First-principles data

Compound & Case & Theory & Remark & Result \\
\hline
hydroxylated α-cristobalite SiO2(101) (single silanols, 4.9 OH/nm²) & C atom (in C9H22N3, which has no bond to the surface; bonded to 3 H and C; one of 4 alike) of reacted N,N'-diisopropyl-N'',N''-dimethylguanidine (turned into C9H22N3 (with H from the slab, with no bond to the surface)), surface coverage 0.61 nm⁻² & HSE06 ΔSCF on r2SCAN+rVV10 geometries & not checked against measurements; other products may be lower & core-level C 1s binding-energy shift (relative to C bonded to 3 H and C in gaseous Hguan, a mean over 4 such atoms) 0.65 eV \\
a-HfO2 (6.7 OH/nm²) & C atom (bonded to H and 2 C; one of 5 alike) of intact adsorbed aniline, surface coverage 0.84 nm⁻² & HSE06 ΔSCF on r2SCAN+rVV10 geometries & not checked against measurements; one small patch, and a learned potential made the glass & C 1s core-level shift (CLS) vs. C bonded to H and 2 C in gas-phase aniline, averaged over 5 such atoms -0.43 eV \\
surface-hydroxylated m-ZrO2(-111) (4.5 OH_br/nm²) & C atom (in C12H29N3Ta; bonded to N and 3 C) of the adsorbed product of the step O-H* + Ta(NtBu)(NEt2)3 → O-Ta(NtBu)(NEt2)2* + HNEt2, surface coverage 0.75 nm⁻² & r2SCAN ΔSCF on r2SCAN+rVV10 geometries & not checked against measurements; the product may have lower forms & core-level C 1s binding-energy shift (relative to C bonded to N and 3 C in gaseous Ta(NtBu)(NEt2)3) -0.52 eV; initial-state part of the C 1s shift (relative to C bonded to N and 3 C in gaseous Ta(NtBu)(NEt2)3) 0.50 eV; final-state (screening) part of the C 1s shift (relative to C bonded to N and 3 C in gaseous Ta(NtBu)(NEt2)3) -1.02 eV \\
hydroxylated α-Al2O3(0001) surface with 15.3 bridging OH groups per nm² & C atom (in a molecule with no bond to the surface; bonded to 2 H, C and P) of intact adsorbed BuPO3H2, surface coverage 0.73 nm⁻² & HSE06 ΔSCF on r2SCAN+rVV10 geometries & not checked against measurements & core-level C 1s binding-energy shift (relative to C bonded to 2 H, C and P in gaseous BuPO3H2) -1.30 eV \\